Within r²SCAN ΔSCF on r²SCAN+rVV10 geometries, a surface Ir atom (bonded to 9 Ir, and to F of the adsorbate; 1.2 Å below the adsorbate-free surface's top heavy atom; one of 3 alike) beside reacted NF3 (split into NO (with O from the slab, with no bond to the surface) and 3 × F (on Ir)) on Ir(111) with a quarter monolayer of O adsorbed at fcc hollows in a (2×2) pattern (surface coverage 0.98 nm⁻²) (remark: its lab check passed, but had no case like this; other products may be lower) is found to have an EB(Ir 4f7/2) (EF = 0, calibrated to one experimental line) of 60.83 eV, an Ir 4f7/2 core-level shift with respect to the substrate line of 0.02 eV, an Ir 4f7/2 CLS in the initial-state approximation, relative to the substrate peak of 0.03 eV and a final-state contribution to the Ir 4f7/2 core-level shift relative to the substrate peak of -0.01 eV.